Ga2PtZr5 in I4/mcm, tetragonal | DFT (r2SCAN) | Ga 4p orbital occupancy per atom: 2.5 | EF-referenced center of mass of the occupied Ga 4p partial DOS: -2.19 eV
Rh4TaMg3 in R-3m, rhombohedral | DFT (r2SCAN) | Ta 5d PDOS at EF (states/eV/Ta atom): 0.37 | Rh 4d PDOS at EF (states/eV/Rh atom): 0.21
InGa7Sb8 in F-43m | r2SCAN+rVV10 | electron effective mass: 0.03 mₑ
CuIr2Rh6 in C2/m, monoclinic | DFT (r2SCAN) | σ_abs/V for a small spherical nanoparticle in water at λ = 400–700 nm: 6.9 μm²/μm³ | σ_abs/V for a small spherical nanoparticle in water at λ = 700–1350 nm: 1.4 μm²/μm³
Ni2Mg4La in Cmmm, orthorhombic | DFT (r2SCAN) | mean atomic volume: 20.4 Å3/atom
K2MnBr4 in P21/m | r2SCAN+U+rVV10 | me* (15° from [101]): 0.45 mₑ | me* (3° from [10−1]): 0.47 mₑ | electron effective mass along [010]: 0.49 mₑ
Al3Ho2Ge4 in Cmce, orthorhombic | DFT (r2SCAN) | formation energy per atom: -0.45 eV/atom
Re3Se4Br in P21/c | DFT (r2SCAN) | energy above hull (E_hull): 0.0 meV/atom | cohesive energy: 4.80 eV/atom | crystallographic density Dx: 7.53 g cm⁻³ | formation enthalpy with spin-orbit coupling: -0.511 eV/atom
SrNiSe2O8 in R-3, rhombohedral | hybrid DFT (HSE06) | largest magnitude of the magnetisation integrated over one Ni-centred atomic sphere: 1.75 μ_B
spinel Ga2ZnO4 | GW (G0W0@r2SCAN) | computed Eg^dir: 5.23 eV | quasiparticle renormalization factor Z at the VBM: 0.79 | quasiparticle residue at the bottom of the conduction band: 0.85 | computed band gap with SOC: 4.98 eV | computed direct gap Eg,dir with spin-orbit coupling included: 5.23 eV
GdSb3O9 in P21/m, monoclinic | DFT (r2SCAN) | formation energy per atom: -1.97 eV/atom
Pt2Ba2Sb in C2/c, monoclinic | r2SCAN+rVV10 | average atomic basin volume of barium from Bader analysis: 25.4 Å^3 | average atomic basin volume of platinum from Bader analysis: 26.7 Å^3 | average atomic basin volume of antimony from Bader analysis: 29.9 Å^3
RhNi2Y6 in Immm, orthorhombic | DFT (r2SCAN) | DOS at EF: 0.79 per eV per atom
Cr2AgKO7 in Pnma, orthorhombic | hybrid DFT (HSE06) | computed energy gap: 2.49 eV
CdLiNa2F6 in P21/c, monoclinic | DFT (r2SCAN) | Cd 4d orbital occupancy per atom: 9.7 | occupied Cd 4d band centre relative to the VBM: -5.78 eV | F 2p orbital occupancy per atom: 5.7 | occupied F 2p band centre relative to the VBM: -1.73 eV
In6Ir4La in I-42m, tetragonal | DFT (r2SCAN) | CIE L*: 73 | redness (a*): -1 | CIELAB b*: 5 | CIELAB chroma C*: 5
Cr4InNiSe8 in F-43m, cubic | DFT (r2SCAN) | elastic constant C11: 110 GPa | elastic constant C12: 54.5 GPa | elastic constant C44: 35.4 GPa
In12NiLa4 in Im-3m, cubic | DFT (r2SCAN) | CIE L*: 87 | redness (a*): -1 | CIELAB b*: 4 | CIELAB chroma C*: 4
Sc3Ge2 in R-3, rhombohedral | DFT (r2SCAN) | unscreened Drude plasma energy: 1.38 eV | unscreened plasma energy (minimum over polarisation directions): 1.08 eV | energy of the lowest plasmon mode: 15.67 eV | solar absorptance of an opaque sample: 51 % | luminous transmittance of a 10 nm thick film: 30 % | bandwidth of hyperbolic dispersion: 0.00 eV
SrMgVP2O8 in P-1, triclinic | hybrid DFT (HSE06) | computed Eg^dir: 3.78 eV
Ti2ZrCaO7 in P-1, triclinic | DFT (r2SCAN) | density of states effective mass for electrons: 14 mₑ | conduction band effective density of states Nc at 300 K: 1.4e+21 cm⁻³ | energy difference between the first and second conduction bands: 0.00 eV | hole effective mass mh*: 5.8 mₑ | valence band DOS mass: 5.8 mₑ | effective density of states in the valence band at 300 K: 3.5e+20 cm⁻³
Ni8RuRh2 in C2/m | DFT (r2SCAN) | ρ × λ (worst axis): 11.7 ×10⁻¹⁶ Ω m² | transport spin polarisation: 38 %
TaW3 in P4/mmm | DFT (r2SCAN) | mean Bader charge on tantalum atoms: 0.79 e | mean Bader charge on tungsten atoms: -0.26 e
NaN2HO6 in C2/c, monoclinic | DFT (r2SCAN) | mean atomic volume: 11.3 Å3/atom